We ran HSE06 on r2SCAN geometries on an O atom (bonded to 2 Ga and 1 Zn; 2.66 Å from the defect) at interstitial H (charge -1; as H on metal; nearest metals Ga at 1.5 Å, Zn at 1.7 Å, Ga at 2.9 Å, Ga at 3.3 Å and Ga at 3.4 Å) in amorphous phase of In-Ga-Zn-O with 1:4:1 cation stoichiometry (remark: such values missed their lab check; a learned potential made the glass; usually not the lowest form at this charge) and found that its ¹⁷O QCC (C_Q) is 4.79 MHz.
We ran LAK on r2SCAN geometries on an O atom (bonded to 2 In and 2 Ga; 2.85 Å from the defect) at interstitial H (charge -1; as H on metal; nearest metals Zn at 1.6 Å, Zn at 2.0 Å, Ga at 2.5 Å, In at 3.2 Å and In at 3.2 Å) in amorphous phase of In-Ga-Zn-O with 4:2:3 cation stoichiometry (remark: such values missed their lab check; a learned potential made the glass; usually not the lowest form at this charge) and found that its ¹⁷O QCC (C_Q) is 3.17 MHz.
We ran r2SCAN on an O atom (bonded to 1 In and 2 Ga; 3.03 Å from the defect) at interstitial H (charge -1; as H on metal; nearest metals Ga at 1.7 Å, In at 2.0 Å, Ga at 2.7 Å, In at 3.3 Å and In at 3.3 Å) in amorphous ternary oxide containing indium and gallium in a mole ratio of 1 to 1 (remark: such values missed their lab check; a learned potential made the glass; usually not the lowest form at this charge) and found that its ¹⁷O QCC (C_Q) is 5.60 MHz and its asymmetry parameter of the nuclear quadrupole interaction is 0.31.
When an O atom (bonded to 2 In and 1 Ga; 3.44 Å from the defect) at interstitial H (charge +1; as a hydroxyl; nearest metals Ga at 2.4 Å, In at 2.4 Å, Ga at 2.6 Å, Ga at 2.6 Å and In at 2.8 Å) in amorphous ternary oxide containing indium and gallium in a mole ratio of 2 to 1 is calculated with HSE06 on r2SCAN geometries (remark: such values missed their lab check; a learned potential made the glass; includes a lasting rearrangement of the glass), the ¹⁷O QCC (C_Q) is 4.06 MHz.
We ran LAK on r2SCAN geometries on an O atom (bonded to 3 In; 1.83 Å from the defect) at interstitial H (charge -1; as a hydroxyl; nearest metals Ga at 2.5 Å, In at 2.7 Å, In at 2.9 Å, In at 2.9 Å and Zn at 3.0 Å) in am-InGaZnO4 (remark: such values missed their lab check; a learned potential made the glass; it may ionize in a larger cell; metals trap two of the electrons, and in HSE06 such forms are almost never as stable as charge +1; includes a lasting rearrangement of the glass) and found that its ¹⁷O QCC (C_Q) is 3.44 MHz.
When an O atom (bonded to 4 In; 1.79 Å from the defect) at an O vacancy (charge +2; the missing O was bonded to 2 In and 2 Zn; nearest metals In at 2.0 Å, Zn at 2.4 Å, In at 2.7 Å, Zn at 2.8 Å and In at 3.4 Å) in amorphous phase of In-Ga-Zn-O with 4:1:1 cation stoichiometry is calculated with r2SCAN (remark: such values missed their lab check; a learned potential made the glass; includes a lasting rearrangement of the glass), the ¹⁷O QCC (C_Q) is 3.83 MHz and the asymmetry parameter of the nuclear quadrupole interaction is 0.50.
When an O atom (bonded to 4 Ga; 3.31 Å from the defect) at an O vacancy holding one H (charge +1; as H on metal; the missing O was bonded to 3 Ga; nearest metals Ga at 1.8 Å, Ga at 1.9 Å, Ga at 2.4 Å, Ga at 3.3 Å and Ga at 3.6 Å) in amorphous Ga2O3 is calculated with HSE06 on r2SCAN geometries (remark: such values missed their lab check; a learned potential made the glass; the sign means little, as η is near 1), the ¹⁷O QCC (C_Q) is 2.75 MHz.
When an O atom (bonded to 1 Ga and 3 Zn; 3.47 Å from the defect) at interstitial H (charge +1; as a hydroxyl; nearest metals Zn at 2.3 Å, Zn at 2.4 Å, Zn at 2.4 Å, Zn at 2.6 Å and Zn at 2.7 Å) in amorphous phase of In-Ga-Zn-O with 1:1:4 cation stoichiometry is calculated with r2SCAN (remark: such values missed their lab check; a learned potential made the glass; includes a lasting rearrangement of the glass; the sign means little, as η is near 1), the ¹⁷O QCC (C_Q) is 2.02 MHz and the asymmetry parameter of the nuclear quadrupole interaction is 0.90.